compound; symmetry; system; method; remark; result
Mo3Al; Pm-3n; bound F–vacancy pair, with the vacancy on the Al site,, F at a site neighboring 5 Mo; RPBE on rescaled r2SCAN geometries; not checked against measurements; "interstitial F–vacancy binding energy without zero-point correction (positive = attractive) 2.55 eV; vacancy trap binding energy for the fluorine interstitial (attraction positive, r2SCAN ZPVE included) 2.58 eV"
TiN; Fm-3m; bound F–vacancy pair, with the vacancy on the Ti site,, 3 Ti and 4 N around the fluorine atom; RPBE on rescaled r2SCAN geometries; not checked against measurements; "interstitial F–vacancy binding energy without zero-point correction (positive = attractive) 1.81 eV; vacancy trap binding energy for the fluorine interstitial (attraction positive, r2SCAN ZPVE included) 1.83 eV"
Pd2Si; P-62m; F trapped at a vacancy of Pd, the lowest of the inequivalent Pd sites, F next to 1 Si; r2SCAN+rVV10 on rescaled r2SCAN geometries; not checked against measurements; "interstitial F–vacancy binding energy without zero-point correction (positive = attractive) 0.97 eV; vacancy trap binding energy for the fluorine interstitial (attraction positive, r2SCAN ZPVE included) 0.97 eV"
Ni3Si; Pm-3m; bound F–vacancy pair, with the vacancy on the Ni site,, 1 Si and 2 Ni around the fluorine atom; DFT-r2SCAN; not checked against measurements; "interstitial F–vacancy binding energy without zero-point correction (positive = attractive) 2.26 eV; interstitial F–vacancy binding energy including zero-point energy (positive = attractive) 2.29 eV"